Simulation summary

antipolar orthorhombic (Pbca) ZrO2 with Ba on 3.12% of the cation sites and Ta on 6.25% of the cation sites, stress-free, one quasi-random Zr29Ta2BaO64 cell by LDA (remark: not checked against measurements) → shortest edge of the pseudocubic cell 5.000 Å, middle edge of the pseudocubic cell 5.046 Å, longest edge of the pseudocubic cell 5.222 Å
Ti(CH3NCH2)(N(CH3)2) adsorbed on Al-terminated Al3Ti(110) precovered with 8.6 C per nm², 1.4 nm² cell by rev-vdW-DF2 (remark: this method missed its lab check on clean surfaces; the surface itself rearranges; the layer rearranges into a higher form than its reference, and a lower one may exist; the layer has a lower arrangement that the search missed; may include a further rebuilding of the surface) → formation energy (against Ti(s), CH4(g), NH3(g) and H2(g)) 0.34 eV